{"compound": "non-crystalline HfO2 with 6.7 surface OH groups per square nanometer", "system": "(cyclopentadienyl)trimethoxohafnium adsorbed on a full inhibitor layer of (dimethylamino)trimethylsilane (bound by SiMe3(NMe2) + H* → SiC3H9* + C2H7N; 2.5 per nm²), 1.19 nm² supercell, gas pressure 10 Pa", "method": "transition-state theory on ωB97M-V//r2SCAN+rVV10", "remark": "not checked against measurements; one patch of a glass that a learned potential made; with estimated vibrations", "log10 of the equilibrium fractional coverage by the intact molecule, ignoring reactions (250 °C)": -5.5}